Calculated properties

tetragonal BaAl$_{2}$Te$_{4}$ (space group P4/nbm)
functional: PBEsol+D3(BJ)
calculated electronic band gap: 1.39 eV

CsRbThPbS4 (space group P2/m)
functional: PBEsol
compression modulus: 40 GPa

orthorhombic Pt$_{3}$In (space group Cmmm)
functional: PBEsol
bulk resistivity at room temperature: 13.4 μΩ-cm

tetragonal TaNi (space group P4/nmm)
functional: vdW-DF
average volume per atom: 14.9 Å³ per atom

rhombohedral Ta$_{2}$W$_{3}$Mn (space group R$\bar{3}$m)
functional: r2SCAN
lowest optical-branch frequency at the BZ center (negative for an imaginary mode): 124.0 cm⁻¹

tetragonal MgAs$_{2}$ (space group I4$_{1}$22)
functional: DD-RSH-CAM
calculated electronic band gap: 1.45 eV

trigonal TaReS$_{2}$Se$_{2}$ (space group P3m1)
functional: optB88-vdW
average volume per atom: 20.5 Å³ per atom

hexagonal Ba$_{2}$NiCuAs$_{2}$ (space group P$\bar{6}$m2), same cell size and shape as Ba$_{2}$NiAuAs$_{2}$
functional: PBEsol
net spin moment: 0.03 μB per atom